NH2/NH-terminated amorphous Si3N4 (4.3 NH2/nm², 4.3 NH/nm²), reaction BuNH2 → C4H10N* + H* (by N-H scission, opening one of the surface's Si-N bonds; BuNH2 = butylamine), slab cell with a surface area of 1.16 nm² / r²SCAN+rVV10 (remark: this method missed its lab check on barriers; its edge-sharing tetrahedra may be unusually reactive; one patch of a glass that a learned potential made; the slab has a lower form) / Ea from the adsorbed state: 1.60 eV / TS energy relative to separated reactants: 0.69 eV
aqueous conversion of [PbCl(H2O)3]⁺ (distorted seesaw, singlet) to [PbCl(H2O)2]⁺ (trigonal pyramidal, singlet), H₂O(l) used to balance the equation / r²SCAN-D4/SMD//B3LYP-D4 with no outer waters (remark: not checked against measurements) / standard ΔG at 25 °C: 1.5 kJ mol⁻¹